DFT results

| crystal | space group | system | theory | calculated band gap [eV] | experiment |
|---|---|---|---|---|---|
| KAgC2 | P4/mmm | - | HISS | 3.75 | - |
| MgAg2Cu | I4/mmm | ε_biax = +1.2% in the (110) plane | HSE06 | 0.00 | - |
| TiW2CN2 | P3m1 | - | PBEsol+DMFT | 0.00 | - |
| TaCu2 | P63/mmc | - | HISS+SOC | 0.00 | - |
| TiRuCN | I-4m2 | - | LDA | 0.00 | - |
| ZnGeO3 | P-1 | fixed ZnTiO3 cell | HSE06 | 3.88 | - |
| wurtzite ZnS | P63mc | under +4.5% shear between [0001] and [11-20] | HSE06 | 3.23 | unstrained ZnS (2H, P63mc): band gap = 3.91 eV (2 K, gap at Gamma) |
| TiIn3N4 | Pm | - | HSE06 | 0.00 | - |
| Y2MnRe3Al4C2 | Fmmm | fixed Y2MnFe3Al4C2 cell | PBEsol | 0.00 | - |
| BaPdZnGa | R3m | - | HSE06 | 0.00 | - |
| InGaSb2 | P-4m2 | - | HSE06 | 0.35 | Ga0.5In0.5Sb (alloy, F-43m): band gap = 0.43 eV |
| TiTa2W | Immm | - | PBEsol+DMFT | 0.00 | - |